Computed values

Calculations on monoclinic Sc2GaIn3N6 (space group C2/m) with PET-OMAD-S+D3(BJ) (machine-learned potential) yield a formation energy of -0.72 eV per atom.